DFT results

r²SCAN predicts that Al3 Ni5 [Cmmm] has a density of states within about 0.4 eV of the Fermi level of 0.440 states/eV per atom. GGA-PBEsol predicts that an Ag atom occupying an Au lattice site (AgAu) (3-fold site) in Al2 Au4 Sr3 [C2/m] (1-in-12 replacement) has a density of states within about 0.4 eV of the Fermi level of 0.562 states/eV per atom. N12-SX predicts that Al1 Nb3 Pt1 W3 [R3] has a density of states within about 0.4 eV of the Fermi level of 0.772 states/eV per atom. GGA-PBEsol gives a neutral Ca-on-Al antisite (CaAl) in Al3 Ca2 Rh1 [R-3m] (periodic cell with 24 atoms) a density of states within about 0.4 eV of the Fermi level of 0.535 states/eV per atom.